First-principles data

bare Cu(111) surface relative to amorphous SiO₂ with 4.1 OH nm⁻², initial uptake of methoxo(methyl)bis(methylcyclopentadienyl)hafnium after the inhibitor 3-hexyne (100 Pa; a full layer wherever it stays), precursor supplied at 10 Pa
functional: transition-state theory on rev-vdW-DF2//r2SCAN+rVV10 (no better than guessing on published processes)
remark: this method missed its lab check on sticking probabilities; first steps on ideal surfaces, not a film's selectivity; one patch of a glass that a learned potential made; the reference surface relaxed to a lower form; the slab has a lower form; this approach missed its lab check on selectivity; uptake on Cu(111) is rough
decadic logarithm of the uptake rate ratio r(Cu(111))/r(SiO₂) at 250 °C: -27.7